DFT results

Compound & Space group & System & Theory & Result \\
\hline
tetragonal ScIn2AlN4 & I4/mmm & - & r2SCAN & lattice constant a 4.531 Å; lattice constant c 8.903 Å; density 6.498 g/cm³; mean distance to the nearest neighbour 2.164 Å \\
trigonal W2MoS2Se2Te2 & P3m1 & +1.5% biaxial strain in the (0001) plane & r2SCAN+D3(BJ) & lattice constant a 3.369 Å; lattice constant c 20.37 Å; density 7.802 g/cm³; mean distance to the nearest neighbour 2.564 Å; shortest distance from W to its first shell of neighbours 2.455 Å; longest distance from W to its first shell of neighbours 2.546 Å \\
monoclinic PdPtCu2O4 & P2/m & - & r2SCAN & lattice constant a 5.058 Å; lattice constant b 2.928 Å; lattice constant c 6.222 Å; density 9.225 g/cm³; mean distance to the nearest neighbour 1.950 Å; β of the conventional cell 105.8 ° \\
monoclinic HfZr2S3Te3 & Cm & -1.2% biaxial strain in the (001) plane & r2SCAN+D3(BJ) & lattice constant a 19.47 Å; lattice constant b 3.741 Å; lattice constant c 6.576 Å; density 5.852 g/cm³; mean distance to the nearest neighbour 2.638 Å; shortest distance from S to its first shell of neighbours 2.478 Å \\